Computed values

* vaterite CaCO$_3$ (C2 model): r²SCAN0 computed lowest direct bandgap 8.20 eV, D$_{calc}$ 2.69 g/cm^3, ΔE vs. competing phases 5 meV/atom [measured: CaCO3 (hexagonal): density 2.71 g/cm³ (single crystal)]
* cubic RbPbCl$_3$: r²SCAN+rVV10 computed lowest direct bandgap 2.32 eV
* KFeO$_2$ in Pna2$_1$: r²SCAN+U computed lowest direct bandgap 3.65 eV
* MgPH$_2$Cl in Pmm2: r²SCAN computed lowest direct bandgap 3.86 eV
* GdNiBi in F-43m: PBE computed lowest direct bandgap 0.31 eV
* Li$_2$MgTiO$_4$ in P4/nmm: HSE06 computed lowest direct bandgap 3.82 eV
* HgS in Cmcm: HSE06 computed lowest direct bandgap 2.90 eV [measured: HgS (P3121): band gap 2.1 eV (red form)]
* Sr$_2$InRuO$_6$ in P4$_2$/n: HSE06 computed lowest direct bandgap 2.66 eV